DFT results

crystal  symmetry  functional  result
Rb$_3$Cu$_2$FeCl$_9$  C2/m, monoclinic  r2SCAN+U  average volume per atom 24.4 Å^3/atom
LiCSO$_3$F$_3$  P2$_1$/c, monoclinic  r2SCAN+rVV10  energy above the ground-state hull 135 meV per atom; cohesive energy per atom 4.40 eV per atom; density 2.24 g/cm3
K$_2$PbNpCl$_8$  P2/m, monoclinic  r2SCAN+U  average volume per atom 34.3 Å^3/atom
Ag$_6$InSb  P4/mmm, tetragonal  r2SCAN  antimony 5s occupation number per atom 1.8; centroid of the occupied Sb 5s PDOS (E$_F$ = 0) -9.40 eV; antimony 5p occupation number per atom 3.9; centroid of the occupied Sb 5p PDOS (E$_F$ = 0) -3.37 eV
CsTlGeF6  P312  r2SCAN shifted to the HSE06 gap  refractive index extrapolated to infinite wavelength 1.49; ε$_∞$ 2.23; refractive index n (λ = 589 nm) 1.51; long-wavelength refractive-index anisotropy 0.014; optical birefringence at 589 nm 0.013; ν$_d$ 46
V3Ni4Pt  I4/mmm  r2SCAN  main component V$_{zz}$ of the EFG tensor at Ni 1.40 ×10²¹ V/m²; EFG asymmetry parameter η at the Ni site 0.81; Ni quadrupolar coupling constant C$_Q$ (absolute value) 5.47 MHz; highest nuclear quadrupole resonance frequency of nickel 3.02 MHz
Li3CeNp2Se6  C2/m  HSE06  calculated band gap 1.35 eV
Ba$_2$Pd$_4$CuGa$_3$  P$\bar{4}$m2, tetragonal  r2SCAN  unscreened Drude plasma frequency ħω_p 4.28 eV; minimum unscreened plasma energy over polarizations 3.04 eV; lowest bulk plasmon energy 11.00 eV; plasmonic quality factor −ε$_1$/ε$_2$ at 633 nm 0.50; solar-weighted absorptance of an optically thick sample 37 %; light transmittance τ$_v$ of a 10 nm layer 38 %
La$_{13}$Gd$_3$O$_{24}$  C2, monoclinic  HSE06  calculated band gap 5.03 eV
La$_6$Ti$_2$O$_5$S$_8$  P2$_1$/m, monoclinic  r2SCAN shifted to the HSE06 gap  calculated onset–gap separation (E$_{onset}$ − E$_{gap}$) 0.18 eV; direct absorption onset at α = 10 μm⁻¹ 3.23 eV; direct absorption coefficient at 589 nm 0.00 per μm; ideal solar cell efficiency for a 0.5 μm thick absorber with direct absorption only 9.2 %
Ca$_4$InSi$_3$  Pmm2, orthorhombic  r2SCAN  elastic constant C$_{11}$ 108 GPa; elastic constant C$_{12}$ 25.9 GPa; elastic constant C$_{13}$ 26.4 GPa; elastic constant C$_{22}$ 94.6 GPa; elastic constant C$_{23}$ 22.4 GPa; elastic constant C$_{33}$ 100 GPa
V$_4$O$_3$F$_5$  Cm, monoclinic  r2SCAN+U  T$_{Curie}$ 150 K; mean-field critical temperature 765 K; Θ$_{CW}$ 732 K; magnon bandwidth W 333 meV